crystal, symmetry, system, theory, remark, result
AgAuBaGe₂, I-4m2, -, DFT-LDA, -, density of states N(E) averaged over approximately EF ± 0.2 eV 0.364 states/eV per atom
dicobalt carbide, Pnnm, (001) in-plane biaxial strain of -0.75%, MS-B86bl, -, "density of states N(E) averaged over approximately EF ± 0.2 eV 0.886 states/eV per atom; E_strain 1.375 meV atom⁻¹; average in-plane normal stress (+ tensile, − compressive) -3.354 GPa"
OsYH₆, R-3m, -, DFT (PBEsol), -, density of states N(E) averaged over approximately EF ± 0.2 eV 0.336 states/eV per atom; degree of spin polarisation around EF -52.60 %; G_VRH 19.62 GPa; Hill Young's modulus EH 54.47 GPa; C11 107.1 GPa; C12 79.75 GPa
TiZrAs₂, R-3m, -, DFT (PBEsol), -, density of states N(E) averaged over approximately EF ± 0.2 eV 0.617 states/eV per atom; Fermi-surface average of vF 4.374 10⁵ m/s; G_VRH 66.67 GPa; Hill Young's modulus EH 170.3 GPa; C11 213.3 GPa; C12 68.16 GPa
AlZnSc₂, Fm-3m, -, WC, -, density of states N(E) averaged over approximately EF ± 0.2 eV 0.643 states/eV per atom; Fermi-surface average of vF 3.338 10⁵ m/s
GaIn₂As₂Sb, P3m1, -1.6% uniaxial deformation along [0001], r²SCAN+SOC, -, "density of states N(E) averaged over approximately EF ± 0.2 eV 0.031 states/eV per atom; E_strain 2.221 meV atom⁻¹; uniaxial stress (+ tensile, − compressive) -1.542 GPa"
Nb2W2CN3, Pmm2, on the lattice of V2W2CN3, HSE03, -, density of states N(E) averaged over approximately EF ± 0.2 eV 0.213 states/eV per atom
AuSr₂O₄, I4/mmm, -, DFT-LDA, -, density of states N(E) averaged over approximately EF ± 0.2 eV 0.080 states/eV per atom; G_VRH 62.62 GPa; Hill Young's modulus EH 163.0 GPa; C11 265.1 GPa; C12 65.82 GPa; C13 68.94 GPa
SbTeO, I4/mmm, -, HSE06 hybrid DFT, -, density of states N(E) averaged over approximately EF ± 0.2 eV 0.083 states/eV per atom
TiTaSi₂, Amm2, -, DFT (PBEsol), -, density of states N(E) averaged over approximately EF ± 0.2 eV 0.559 states/eV per atom; Fermi-surface average of vF 4.090 10⁵ m/s; G_VRH 98.55 GPa; Hill Young's modulus EH 251.0 GPa; orientationally averaged unscreened plasma frequency 4.488 eV; direction-averaged ρλ 11.80 10⁻¹⁶ Ω m²
MgGa2Si2, I4/mmm, -, r2SCAN meta-GGA, -, density of states N(E) averaged over approximately EF ± 0.2 eV 0.309 states/eV per atom
Pd₂Nb₅Hf, Immm, -, r2SCAN meta-GGA, -, density of states N(E) averaged over approximately EF ± 0.2 eV 1.008 states/eV per atom
WNbSiP, Imm2, -, DFT-LDA, -, density of states N(E) averaged over approximately EF ± 0.2 eV 0.169 states/eV per atom; Fermi-surface average of vF 3.736 10⁵ m/s
AlMn₂Ge, I4mm, -, AM05, "doubtful: the average over energy may be far from the value at the Fermi level itself, and can even change the other way", density of states N(E) averaged over approximately EF ± 0.2 eV 0.627 states/eV per atom
Ni₂Pt₂Cr, C2/m, -, r2SCAN meta-GGA, not the ground state, density of states N(E) averaged over approximately EF ± 0.2 eV 1.134 states/eV per atom; degree of spin polarisation around EF -3.42 %; largest local spin magnetic moment μ_spin 2.914 Bohr magnetons
Nb2CoIr3, R-3m, -, AM05, -, density of states N(E) averaged over approximately EF ± 0.2 eV 1.344 states/eV per atom; degree of spin polarisation around EF -6.73 %; largest local spin magnetic moment μ_spin 0.408 Bohr magnetons